Computed values

Task: estimate the r²SCAN result for monoclinic Na2AlNiO4 (P2/m) (at 4 GPa) (remark: not the ground state).
Answer: net spin moment 0.00 μB per atom

Q: What does r²SCAN give for tetragonal Ir3CuAl4 (I4/mmm) (I4/mmm order with 42% unlike pairs)?
A: The density of electronic states g(E) within roughly 0.4 eV on either side of the Fermi level is 0.249 states/eV per atom and the energy difference ΔE with respect to the P4/mmm ordered configuration is 4.816 meV atom⁻¹.

Q: What does r²SCAN give for HfCo4Ge6 (I-42m) (+1% uniaxial strain along [110])?
A: The length of lattice vector a is 6.149 Å, the c-axis length is 8.513 Å, the ρ is 8.772 g/cc, the mean NN distance is 2.336 Å, the minimum first-shell distance around Hf is 2.773 Å and the longest Hf–neighbour distance in the first coordination sphere is 3.466 Å.

Task: estimate the MACE-MPA-0 (machine-learned potential) result for tetragonal La4Al2O (I4/mmm).
Answer: Hill-averaged shear modulus GH 23.90 GPa, modulus of elasticity (Hill average) 61.90 GPa, c11 103.1 GPa, c12 37.33 GPa, c13 30.95 GPa and c33 63.37 GPa